First-principles data

Li2BeF4 (lithium beryllium fluoride) (Fd-3m, No. 227); r²SCAN+rVV10; total magnetic moment per atom: 0.00 μ_B/atom
Cs4TaS4I (Pmc21); r²SCAN; total magnetic moment per atom: 0.00 μ_B/atom